formula & symmetry & case & functional & result & observed \\
\hline
silicon carbide & Cmmm, orthorhombic & +1.6% (001) biaxial strain & r²SCAN+D3(BJ) & lattice constant a 3.851 Å; lattice constant b 9.780 Å; lattice constant c 3.128 Å; density 2.260 g/cm³; mean distance to the nearest neighbour 1.626 Å; shortest distance from C to its first shell of neighbours 1.374 Å & unstrained SiC (6H, P63mc): density 3.21 g/cm³ \\
Ba$_{2}$Sn$_{3}$O$_{8}$ & C2/m, monoclinic & +0.75% (001) biaxial strain & DFT-HSE06 & lattice constant a 12.70 Å; lattice constant b 6.531 Å; lattice constant c 5.437 Å; density 5.967 g/cm³; mean distance to the nearest neighbour 2.136 Å; shortest distance from Sn to its first shell of neighbours 2.042 Å & - \\
cotunnite hafnia & Pnma, orthorhombic & -1.2% (001) biaxial strain & DFT-r2SCAN & lattice constant a 5.474 Å; lattice constant b 3.277 Å; lattice constant c 6.533 Å; density 11.93 g/cm³; mean distance to the nearest neighbour 2.141 Å; shortest distance from Hf to its first shell of neighbours 2.124 Å & unstrained HfO2 (phase not stated): density 10.2 g/cm³ \\
ordered Cd$_{0.2}$Zn$_{0.8}$Te & P3m1, trigonal & - & DFT-r2SCAN & lattice constant a 4.368 Å; lattice constant c 36.14 Å; density 5.626 g/cm³; mean distance to the nearest neighbour 2.666 Å & - \\
Y2Ir2Cu & Immm & -3% uniaxial strain along [010] & DFT-r2SCAN & lattice constant a 4.262 Å; lattice constant b 5.505 Å; lattice constant c 8.255 Å; density 10.73 g/cm³; mean distance to the nearest neighbour 2.679 Å; shortest distance from Y to its first shell of neighbours 2.853 Å & - \\
MgAl$_{3}$ & Fmmm, orthorhombic & - & DFT-r2SCAN & lattice constant a 5.770 Å; lattice constant b 5.772 Å; lattice constant c 8.328 Å; density 2.521 g/cm³; mean distance to the nearest neighbour 2.885 Å; mean distance from Al to its 12 nearest neighbours 2.905 Å & - \\
Mg3STe2 & Imm2 & - & DFT-r2SCAN & lattice constant a 4.380 Å; lattice constant b 13.19 Å; lattice constant c 6.152 Å; density 3.366 g/cm³; mean distance to the nearest neighbour 2.576 Å & - \\
ordered Sc$_{0.25}$Ga$_{0.25}$Al$_{0.5}$N & P-42m, tetragonal & -3% strain applied along the [001] axis & DFT-r2SCAN & lattice constant a 4.568 Å; lattice constant c 4.434 Å; density 4.032 g/cm³; mean distance to the nearest neighbour 1.935 Å; shortest distance from Ga to its first shell of neighbours 1.972 Å; longest distance from Ga to its first shell of neighbours 1.972 Å & - \\
ordered W$_{0.5}$Mo$_{0.5}$Si$_{0.5}$Ge$_{1.5}$ & Cm, monoclinic & - & DFT-r2SCAN & lattice constant a 8.737 Å; lattice constant b 3.291 Å; lattice constant c 6.591 Å; density 9.949 g/cm³; mean distance to the nearest neighbour 2.634 Å; β of the conventional cell 112.2 ° & - \\
Mg$_{4}$HfSnO$_{8}$ & F-43m, cubic & - & DFT-r2SCAN & lattice constant a 8.588 Å; density 5.478 g/cm³; mean distance to the nearest neighbour 1.999 Å & - \\
LaLuO3 & P3m1 & at 3 GPa & DFT-PBEsol & lattice constant a 3.731 Å; lattice constant c 5.796 Å; density 8.599 g/cm³; mean distance to the nearest neighbour 2.259 Å; shortest distance from La to its first shell of neighbours 2.311 Å; longest distance from La to its first shell of neighbours 2.588 Å & - \\
Ag$_{3}$SbS$_{2}$Se$_{2}$ & C2, monoclinic & - & DFT-r2SCAN & lattice constant a 13.09 Å; lattice constant b 5.904 Å; lattice constant c 5.965 Å; density 5.380 g/cm³; mean distance to the nearest neighbour 2.478 Å; β of the conventional cell 116.7 ° & - \\